| formula | system | method | shortest distance from the molecule's O to the surface's Mo [Å] | height of the precursor's Mo above the undisturbed layer's top heavy atom [Å] | net Bader charge of the adsorbed molecule [e] |
|---|---|---|---|---|---|
| bare (110) face of molybdenum | MoO2Cl2 adsorbed on a full inhibitor layer of (diethylamino)trimethylsilane (bound by SiMe3(NEt2) → C4H10N* + SiC3H9*; 1.3 per nm²), 1.54 nm² supercell | r2SCAN+rVV10 | 2.03 | 0.6 | -0.89 |